Calculated properties

crystal; space group; case; functional; result
ZnSiN2; I-42d; +1% biaxial strain in the (001) plane, other dimensions held; r2SCAN; "mean distance to the nearest neighbour 1.831 Å; shortest distance from N to its first shell of neighbours 1.755 Å; longest distance from N to its first shell of neighbours 1.755 Å"
NiCo5; P2/m; fixed NiCu5 cell; r2SCAN; "mean distance to the nearest neighbour 2.503 Å; mean distance from the Co site to its 12 nearest neighbours 2.513 Å"
Ti4Cr; I4/m; (001)-plane biaxial strain: +3%, cell clamped out of plane; PBEsol; "mean distance to the nearest neighbour 2.575 Å; shortest distance from Cr to its first shell of neighbours 2.575 Å; longest distance from Cr to its first shell of neighbours 2.575 Å"
palmierite-type barium orthovanadate; -; (0001)-plane biaxial strain: -1.5%, cell clamped out of plane; r2SCAN; "mean distance to the nearest neighbour 1.924 Å; shortest distance from O to its first shell of neighbours 1.698 Å; longest distance from O to its first shell of neighbours 1.709 Å"
CdZnSeTe; P3m1; -4.5% biaxial strain in the (0001) plane, other dimensions held; HSE06; "mean distance to the nearest neighbour 2.534 Å; shortest distance from Se to its first shell of neighbours 2.418 Å; longest distance from Se to its first shell of neighbours 2.587 Å"
Ba2SrSeO6; R-3; fixed Ba2SrTeO6 cell; PBEsol; "mean distance to the nearest neighbour 2.122 Å; mean distance from the Se site to its 6 nearest neighbours 1.850 Å"
PbFCl-type PbFBr; -; fixed PbFCl cell; HSE06; "mean distance to the nearest neighbour 2.722 Å; mean distance from the Br site to its 13 nearest neighbours 3.345 Å"
RbScTe2; P6_3/mmc; (0001)-plane biaxial strain: +1.6%, cell clamped out of plane; r2SCAN; "mean distance to the nearest neighbour 3.161 Å; shortest distance from Sc to its first shell of neighbours 2.994 Å; longest distance from Sc to its first shell of neighbours 2.994 Å"